DFT results

Calculations on triclinic Ni2SiO5 (P-1) with r2SCAN+U (remark: the magnetic order is undecided) yield a magnetization M of 0.2 μ_B/atom.
Calculations on trigonal Zn2FeScO5 (P-3m1) with r2SCAN+U yield a magnetization M of 0.0 μ_B/atom.
With r2SCAN, we obtain for rhombohedral Co12Ni (R-3) a magnetization M of 1.8 μ_B/atom.
Calculations on monoclinic CuMnSbO4 (P2/m) with r2SCAN+U yield a magnetization M of 0.0 μ_B/atom.
Calculations on hexagonal Sr2GeO3 (P63cm) with r2SCAN yield a magnetization M of 0.0 μ_B/atom.
Calculations on G-phase MnAl12 with r2SCAN yield a magnetization M of 0.0 μ_B/atom.
Calculations on orthorhombic Pd2SeS (Pmc21) with r2SCAN+rVV10 yield a magnetization M of 0.0 μ_B/atom.
Calculations on monoclinic CsCuCoF6 (C2/c) with r2SCAN+U yield a magnetization M of 0.0 μ_B/atom.
Calculations on Ga5RuO4 (P-42m) with r2SCAN yield a magnetization M of 0.0 μ_B/atom.
Calculations on tetragonal Ge2SiO6 (P42/mnm) with r2SCAN yield a magnetization M of 0.0 μ_B/atom.
Calculations on monoclinic MgCoPdO3 (P2/m) with r2SCAN+U yield a magnetization M of 0.0 μ_B/atom.
With r2SCAN+rVV10, we obtain for VSbF8 (P21/c) a magnetization M of 0.0 μ_B/atom.
Calculations on hexagonal YTa3N6 (P63/m) with r2SCAN yield a magnetization M of 0.0 μ_B/atom.
Calculations on tetragonal NiInO3 (P4/mbm) with r2SCAN+U yield a magnetization M of 0.2 μ_B/atom.
Calculations on orthorhombic LiCu3Mn5O12 (I212121) with HSE06 (remark: the magnetic order is undecided) yield a magnetization M of 0.7 μ_B/atom.
With r2SCAN+rVV10, we obtain for AlSn2Bi (P-1) a magnetization M of 0.0 μ_B/atom.
Calculations on InGa3S6 (P21) with r2SCAN+rVV10 yield a magnetization M of 0.0 μ_B/atom.
With r2SCAN+rVV10, we obtain for rhombohedral Ge5Se4S (R-3m) a magnetization M of 0.0 μ_B/atom.
Calculations on orthorhombic BaYCuO3 (Cmce) with r2SCAN yield a magnetization M of 0.0 μ_B/atom.
Calculations on hexagonal CoNi (P-6m2) with r2SCAN yield a magnetization M of 1.3 μ_B/atom. Measurements on Co0.5Ni0.5 (alloy, Fm-3m) find a saturation moment per atom of 1.14 μB.
With r2SCAN+rVV10, we obtain for tetragonal La2MgPtSe5 (I4/mcm) a magnetization M of 0.0 μ_B/atom.
Calculations on orthorhombic Bi2GeS5 (Cmc21) with r2SCAN+rVV10 yield a magnetization M of 0.0 μ_B/atom.
Calculations on monoclinic SbBrCl6 (C2/m) with optB86b-vdW yield a magnetization M of 0.0 μ_B/atom.
With r2SCAN, we obtain for orthorhombic NaSbN2 (Pna21) a magnetization M of 0.0 μ_B/atom.
Calculations on tetragonal Ba2Mn2BeAs2Te2 (P-4m2) with r2SCAN+rVV10 yield a magnetization M of 0.0 μ_B/atom.
With r2SCAN+rVV10, we obtain for monoclinic HfInBiSe (P2) a magnetization M of 0.0 μ_B/atom.
Calculations on orthorhombic CaSc2O4 (Pmmn) with r2SCAN yield a magnetization M of 0.0 μ_B/atom.
Calculations on orthorhombic BaCoInO4 (P212121) with r2SCAN+U yield a magnetization M of 0.0 μ_B/atom.
With r2SCAN, we obtain for hexagonal AlNb3O6 (P63/mcm) a magnetization M of 0.0 μ_B/atom.
With r2SCAN, we obtain for orthorhombic CoGaAl (Cmmm) a magnetization M of 0.0 μ_B/atom.
Calculations on tetragonal Mn3Fe9O16 (P-4m2) with r2SCAN+U yield a magnetization M of 0.8 μ_B/atom.
Calculations on tetragonal Ba3CS (P4/nmm) with r2SCAN (remark: the magnetic order is undecided) yield a magnetization M of 0.0 μ_B/atom.